DFT results

Within DFT (r2SCAN), Lu4Zr3O12 in P-1 is found to have an elastic constant (C45) of -3.7 GPa, an elastic constant (C46) of 1.7 GPa and an elastic constant (C56) of 5.3 GPa.